DFT results

MnRhP in P31m, Ru substituting for Rh, 1 in 9; PBEsol; lattice constant a 6.144 Å; lattice constant c 3.514 Å; mean distance from the doped site to its 4 nearest neighbours 2.324 Å; change in volume per atom 0.186 %
Zn5Rh5Sr2 in Pmmm, #47, strontium-site europium (Eu_Sr) (next to 12 Rh and 6 Zn), 1 in 4; PBEsol; lattice constant a 4.015 Å; lattice constant b 5.520 Å; lattice constant c 9.171 Å; mean distance from the doped site to its 18 nearest neighbours 3.272 Å; change in volume per atom -0.551 %